a single Mo adatom on Cu(100) with Ta in a quarter of its top layer
functional: r2SCAN+rVV10
remark: a lower site may have been missed; the adatom is metastable, as it's lower once it enters or rearranges the surface; the adatom is partly embedded, or the surface buckles under it; probably depends on the cell's size; the added element's arrangement is assumed
energy change on exchange with a surface atom: -0.152 eV

single Ru adatom on a 1-ML pseudomorphic Cu overlayer on Ir(111)
functional: r2SCAN+rVV10
remark: the adatom is metastable, as it's lower once it enters or rearranges the surface; it's partly embedded in the top layer; the added element's arrangement is assumed
energy change on exchange with a surface atom: -1.116 eV

isolated Ru adatom on Mo(110) with 25% Ni in the top layer
functional: r2SCAN+rVV10
remark: the added element's arrangement is assumed
energy change on exchange with a surface atom: -0.224 eV

a single Cu adatom on Ta(110) with Zn in a quarter of its top layer
functional: r2SCAN+rVV10
remark: the added element's arrangement is assumed
energy change on exchange with a surface atom: -0.150 eV